H-terminated Si(001)-(2×1) under −1.5% in-plane strain, reaction Ge2H6(g) + H* → GeH3* + GeH4(g) (exchange with a surface group; the molecule's Ge atom gives one of its own H atoms to the leaving group, and takes the surface's) at a surface Si atom, 2.29 nm² cell; transition-state theory on rev-vdW-DF2//r²SCAN+rVV10 (remark: not checked against measurements); log10[k(800 °C)/s⁻¹], starting from the adsorbed state 6.0
amorphous SiO2 with 4.1 OH per nm², reaction O-H* + SiCl4 → O-SiCl3* + HCl (first ligand exchange), 1.45 nm² cell; transition-state theory on rev-vdW-DF2//r²SCAN+rVV10 (remark: r2SCAN+rVV10 missed its lab check on barriers; one patch of a glass that a learned potential made); log10[k(300 °C)/s⁻¹], starting from the adsorbed state 1.2; log10[k(400 °C)/s⁻¹], starting from the adsorbed state 2.7
otherwise clean Si(001)-2×1, reaction SiH3* → SiH2* + H* (decomposition of an adsorbed fragment; the group's H moves to a surface Si atom that is three or more bonds from its site, and its Si atom bonds to a surface Si atom that is two bonds from its site) at the two atoms of one dimer (Ge-SiH3 and Ge-H), 2.36 nm² cell; transition-state theory on r²SCAN+rVV10 (remark: this method missed its lab check on barriers; a bare dimer is flat rather than buckled in some state; a lower path may exist; a spin crossing wasn't calculated); decadic logarithm of the kinetic constant for passing over the barrier, k in s⁻¹, at 400 °C 6.7; decadic logarithm of the kinetic constant for passing over the barrier, k in s⁻¹, at 600 °C 8.1; decadic logarithm of the kinetic constant for passing over the barrier, k in s⁻¹, at 800 °C 8.9; decadic logarithm of the kinetic constant for passing over the barrier, k in s⁻¹, at 1000 °C 9.5